Calculated properties

r²SCAN run on Mn substituting for Ni at the coincidence interface of Si-terminated NiSi2(111) with Ti-terminated TiN(111), one solute atom per 0.88 nm², matched at 7:12 surface cells, rotated by 10.9°, TiN strained by -2.8% and -2.8% (remark: not checked against measurements; an idealized interface, with no sites tried inside the TiN) finished: segregation energy at the most stable site, relative to a substitutional site in bulk NiSi2 (negative = favorable segregation) = 0.61 eV
GGA-PBEsol run on As substituting for Si at the metastable form of the coincidence interface of Si-terminated NiSi2(111) with O-terminated α-quartz SiO2(0001), one solute atom per 0.88 nm², matched at 7:4 surface cells, rotated by 19.1°, SiO2 strained by 2.4% and 2.4% (remark: not checked against measurements; an idealized interface, with no sites tried inside the SiO2; the partner has distorted; the clean interface may be only metastable) finished: segregation energy at the most stable site, relative to a substitutional site in bulk NiSi2 (negative = favorable segregation) = -1.10 eV
r²SCAN run on substitutional Cl on the Si site at the Si-terminated NiSi2(111)/Ta-terminated WC-type TaN(0001) coincidence interface, one solute atom per 0.88 nm², matched at 7:12 surface cells, rotated by 10.9°, TaN strained by -1% and -1% (remark: not checked against measurements; an idealized interface, with no sites tried inside the TaN) finished: segregation energy at the most stable site, relative to a substitutional site in bulk NiSi2 (negative = favorable segregation) = -1.11 eV